Computed values

Q: What does r2SCAN+rVV10 give for O3 adsorbed on bare Cu(111) (coverage 1.14 per nm², intact) (remark: at best metastable, as a reacted form is lower in r2SCAN+rVV10)?
A: The Bader charge on the adsorbate (net, positive for electron loss) is -1.16 e and the work function shift upon adsorption is 0.45 eV.

Task: estimate the rev-vdW-DF2 result for HCOO on Rh(111).
Answer: Bader charge on the adsorbate (net) -0.52 e, adsorption-induced work function change at a coverage of one adsorbate per 1.01 nm² -0.29 eV and highest harmonic wavenumber of the adsorbate 2947 cm⁻¹

Q: What does r2SCAN+rVV10 give for neopentane adsorbed on hydroxylated α-Al2O3(0001), with 15.3 bridging OH per nm² (not dissociated, surface concentration 0.73E14 cm-2)?
A: The Bader charge on the adsorbate (net, positive for electron loss) is 0.01 e and the adsorption-induced vacuum level shift is 0.02 eV.

Q: What does rev-vdW-DF2 give for dmap adsorbed on Si-terminated NiSi2(111) (dmap: 1-dimethylamino-2-propoxide)?
A: The Bader charge on the adsorbate (net) is -0.79 e, the adsorption-induced work function change at a coverage of one adsorbate per 1.15 nm² is -1.16 eV and the highest harmonic wavenumber of the adsorbate is 3042 cm⁻¹.

Q: What does rev-vdW-DF2 give for CH2N on Co(0001)?
A: The Bader charge on the adsorbate (net) is -0.65 e, the adsorption-induced work function change at a coverage of one adsorbate per 0.85 nm² is -0.42 eV and the highest harmonic wavenumber of the adsorbate is 3067 cm⁻¹.

Task: estimate the rev-vdW-DF2 result for the SiHOC(CF3)(CHC(CF3)(O)) adsorbate on Ir(111).
Answer: Bader charge on the adsorbate (net) 0.01 e, adsorption-induced work function change at a coverage of one adsorbate per 1.61 nm² 0.23 eV and highest harmonic wavenumber of the adsorbate 2936 cm⁻¹

Task: estimate the r2SCAN+rVV10 result for WCl6-adsorbed α-cristobalite SiO2 (101) surface, 4.9 single silanol groups/nm² (not dissociated, surface concentration 0.61E14 cm-2).
Answer: Bader charge on the adsorbate (net, positive for electron loss) 0.01 e and adsorption-induced vacuum level shift -0.14 eV

Q: What does r2SCAN+rVV10 give for CF4 adsorbed on the clean m-ZrO2(-111) surface (not dissociated, surface concentration 0.75E14 cm-2)?
A: The Bader charge on the adsorbate (net, positive for electron loss) is -0.02 e and the adsorption-induced vacuum level shift is -0.25 eV.

Q: What does rev-vdW-DF2 give for Ru(C6H6) adsorbed on Ru(10-15)?
A: The Bader charge on the adsorbate (net) is -0.19 e, the adsorption-induced work function change at a coverage of one adsorbate per 1.35 nm² is -0.64 eV and the highest harmonic wavenumber of the adsorbate is 3079 cm⁻¹.

Q: What does rev-vdW-DF2 give for SiClF(ads) on hex. MoSi2(10-11) (Si-term.) (remark: some starts fell apart, so it may be short-lived)?
A: The Bader charge on the adsorbate (net) is -0.13 e, the adsorption-induced work function change at a coverage of one adsorbate per 1.07 nm² is 0.26 eV and the highest harmonic wavenumber of the adsorbate is 815 cm⁻¹.

Task: estimate the rev-vdW-DF2 result for OH(ads) on Cl-precovered Mo(110) with an Cl areal density of 8.9 × 10^14 cm⁻² (1.12 nm² of surface per periodic cell) (remark: the layer rearranges into a higher form than its reference, and a lower one may exist).
Answer: Bader charge on the adsorbate (net) -0.59 e, adsorbate-induced work function change -0.03 eV and highest harmonic wavenumber of the adsorbate 3539 cm⁻¹

Q: What does rev-vdW-DF2 give for CH3CO on the silicon-terminated IrSi(011) surface, Miller index referred to axes b < a < c?
A: The Bader charge on the adsorbate (net) is -0.57 e, the adsorption-induced work function change at a coverage of one adsorbate per 1.57 nm² is -0.27 eV and the highest harmonic wavenumber of the adsorbate is 3057 cm⁻¹.

Q: What does r2SCAN+rVV10 give for AlMe2Cl adsorbate on pristine RuAl(110) (not dissociated, surface concentration 1.00E14 cm-2) (remark: at best metastable, as a reacted form is lower in r2SCAN+rVV10)?
A: The Bader charge on the adsorbate (net, positive for electron loss) is 0.16 e and the work function shift upon adsorption is -0.16 eV.

Q: What does rev-vdW-DF2 give for SiH2N(C(CH3)(NCH3))(CH3) adsorbed on Si-terminated CoSi2(111)?
A: The Bader charge on the adsorbate (net) is -0.14 e, the adsorption-induced work function change at a coverage of one adsorbate per 1.12 nm² is -1.35 eV and the highest harmonic wavenumber of the adsorbate is 3067 cm⁻¹.

Task: estimate the rev-vdW-DF2 result for Ti(cyclo[CCHCHCHCH]) adsorbed on Al-terminated γ-TiAl(110).
Answer: Bader charge on the adsorbate (net) -0.29 e, adsorption-induced work function change at a coverage of one adsorbate per 1.37 nm² -0.10 eV and highest harmonic wavenumber of the adsorbate 3129 cm⁻¹

Q: What does rev-vdW-DF2 give for TiF2 adsorbed on Al-terminated Al3Ti(110)?
A: The Bader charge on the adsorbate (net) is -0.70 e, the adsorption-induced work function change at a coverage of one adsorbate per 1.4 nm² is -0.06 eV and the highest harmonic wavenumber of the adsorbate is 504 cm⁻¹.

Q: What does r2SCAN+rVV10 give for NH3 adsorbed on β-Si3N4(0001) with 6.0 Si-H and 6.0 NH per nm² (coverage 0.67 per nm², intact)?
A: The Bader charge on the adsorbate (net, positive for electron loss) is 0.01 e and the adsorption-induced vacuum level shift is -0.32 eV.

Task: estimate the r2SCAN+rVV10 result for BCl3 adsorbed on Si(111), with one Cl on each top Si atom (coverage 0.87 per nm², intact).
Answer: Bader charge on the adsorbate (net, positive for electron loss) 0.01 e and adsorption-induced vacuum level shift 0.00 eV

Q: What does rev-vdW-DF2 give for atomic B adsorbed on Si-terminated MnP-type RhSi(011) (axes b < a < c)?
A: The Bader charge on the adsorbate (net) is -1.02 e, the adsorption-induced work function change at a coverage of one adsorbate per 1.58 nm² is 0.12 eV and the highest harmonic wavenumber of the adsorbate is 720 cm⁻¹.

Task: estimate the rev-vdW-DF2 result for cyclo-CH2CH2CH2CHCH2CH2CHCH_ads at the Al/Ir-terminated IrAl(110) surface.
Answer: Bader charge on the adsorbate (net) -0.42 e, adsorption-induced work function change at a coverage of one adsorbate per 1.02 nm² -0.97 eV and highest harmonic wavenumber of the adsorbate 2947 cm⁻¹

Task: estimate the rev-vdW-DF2 result for OH on Pt(111).
Answer: Bader charge on the adsorbate (net) -0.34 e, adsorption-induced work function change at a coverage of one adsorbate per 1.29 nm² -0.14 eV and highest harmonic wavenumber of the adsorbate 3514 cm⁻¹

Task: estimate the rev-vdW-DF2 result for Hf/N-terminated HfN(100) with adsorbed Hf(NH3)I3 (remark: the program warned about an electronic state).
Answer: Bader charge on the adsorbate (net) -0.49 e, adsorption-induced work function change at a coverage of one adsorbate per 1.03 nm² 0.08 eV and highest harmonic wavenumber of the adsorbate 3434 cm⁻¹

Q: What does rev-vdW-DF2 give for AlH3(N(CH3)3) adsorbed on Al-terminated θ-CuAl2(001) precovered with 2.2 acac per nm² (1.83 nm² cell, acac: acetylacetonate) (remark: the surface itself rearranges; the layer rearranges into a higher form than its reference, and a lower one may exist; the layer has a lower arrangement that the search missed)?
A: The Bader charge on the adsorbate (net) is -0.69 e, the adsorbate-induced work function change is -0.88 eV and the highest harmonic wavenumber of the adsorbate is 3047 cm⁻¹.

Q: What does r2SCAN+rVV10 give for EtCOOH adsorbed on bare NiSi(010), in the setting Pnma, whose b is the shortest axis (not dissociated, surface concentration 0.89E14 cm-2) (remark: the thin slab distorts; the surface is metastable, as it has a lower form; at best metastable, as a reacted form is lower in r2SCAN+rVV10; a bond of the surface opens)?
A: The Bader charge on the adsorbate (net, positive for electron loss) is -1.43 e and the work function shift upon adsorption is -0.26 eV.